r2SCAN on r2SCAN+rVV10 geometries gives the adsorbed product of the step O-H* + O-PCl2* → (O)2PCl* + HCl (earlier: PCl3 binds at O-H and loses Cl as HCl) on amorphous SiO2 with 4.1 OH per nm² (coverage 0.69 per nm²) (remark: one small patch, and a learned potential made the glass; the surface is metastable, as it has a lower form; the product may have lower forms) a vacuum level (VL) shift due to the adsorbate, referenced to the adsorbate-free surface of 0.07 eV.
r2SCAN on r2SCAN+rVV10 geometries gives reacted HCl (split into Cl (on Hf) and H (on O)) on bare amorphous HfO2 (coverage 0.84 per nm²) (remark: one small patch, and a learned potential made the glass; other products may be lower) a vacuum level (VL) shift due to the adsorbate, referenced to the adsorbate-free surface of 0.09 eV.